Simulation summary

r2SCAN+rVV10 predicts that La3FeAl2O9 (space group Cmmm) has a density of states within about 0.4 eV of the Fermi level of 0.141 states/eV per atom and a spin polarisation near the Fermi level of -78.76 %.